{"compound": "Mo2Zr", "space_group": "No. 227", "system": "with the lattice vectors of ZrZn2", "method": "PBEsol", "density of states N(E) averaged over approximately EF ± 0.2 eV [states/eV per atom]": 0.498, "intraband plasma frequency ωp (isotropic average) [eV]": 5.648, "bulk resistivity × MFP, directional mean [10⁻¹⁶ Ω m²]": 10.06}
{"compound": "RuZrSi", "space_group": "No. 216", "method": "LDA+SOC", "density of states N(E) averaged over approximately EF ± 0.2 eV [states/eV per atom]": 1.463, "Fermi-surface average of vF [10⁵ m/s]": 2.713}
{"compound": "BaAu2", "space_group": "P6/mmm", "system": "+1% biaxial strain in the (10-10) plane, other dimensions held", "method": "r²SCAN", "density of states N(E) averaged over approximately EF ± 0.2 eV [states/eV per atom]": 0.318, "Fermi-surface average of vF [10⁵ m/s]": 6.275, "intraband plasma frequency ωp (isotropic average) [eV]": 4.158, "bulk resistivity × MFP, directional mean [10⁻¹⁶ Ω m²]": 24.50, "strain-induced change in total energy [meV atom⁻¹]": 1.827, "half-trace of the in-plane stress tensor (compression negative) [GPa]": 1.012}
{"compound": "CdMg2", "space_group": "No. 225", "method": "r²SCAN", "density of states N(E) averaged over approximately EF ± 0.2 eV [states/eV per atom]": 0.471, "Fermi-surface average of vF [10⁵ m/s]": 9.811, "intraband plasma frequency ωp (isotropic average) [eV]": 7.255, "bulk resistivity × MFP, directional mean [10⁻¹⁶ Ω m²]": 10.11}
{"compound": "MoSiC2", "space_group": "No. 160", "method": "PBE", "density of states N(E) averaged over approximately EF ± 0.2 eV [states/eV per atom]": 0.389, "Fermi-surface average of vF [10⁵ m/s]": 3.072}
{"compound": "NiCuAl2", "space_group": "R3m", "method": "TPSS", "density of states N(E) averaged over approximately EF ± 0.2 eV [states/eV per atom]": 0.452}
{"compound": "VH2", "space_group": "Fm-3m", "system": "on the lattice of NbH2", "method": "PBE", "density of states N(E) averaged over approximately EF ± 0.2 eV [states/eV per atom]": 0.650, "Fermi-surface average of vF [10⁵ m/s]": 2.575, "spin polarization ratio near the Fermi energy [%]": 27.72, "largest local magnetic moment (spin contribution) [Bohr magnetons]": 1.614}
{"compound": "CsCl-type InRh", "space_group": "Pm-3m", "method": "LDA", "density of states N(E) averaged over approximately EF ± 0.2 eV [states/eV per atom]": 0.559, "Fermi-surface average of vF [10⁵ m/s]": 4.078, "intraband plasma frequency ωp (isotropic average) [eV]": 5.086, "bulk resistivity × MFP, directional mean [10⁻¹⁶ Ω m²]": 11.63}
{"compound": "antifluorite magnesium stannide", "system": "+3% (001) biaxial strain", "method": "PBE+SOC", "density of states N(E) averaged over approximately EF ± 0.2 eV [states/eV per atom]": 0.110}
{"compound": "AlCu", "space_group": "No. 10", "system": "with the lattice vectors of AgAl", "method": "WC", "density of states N(E) averaged over approximately EF ± 0.2 eV [states/eV per atom]": 0.393}
{"compound": "anti-NiAs-type niobium nitride", "system": "at 4 GPa", "method": "RPBE", "density of states N(E) averaged over approximately EF ± 0.2 eV [states/eV per atom]": 0.212, "Fermi-surface average of vF [10⁵ m/s]": 4.301}
{"compound": "NbMoSi", "space_group": "No. 156", "system": "with the lattice vectors of TaNbSi", "method": "PBE", "density of states N(E) averaged over approximately EF ± 0.2 eV [states/eV per atom]": 0.657, "Fermi-surface average of vF [10⁵ m/s]": 5.536}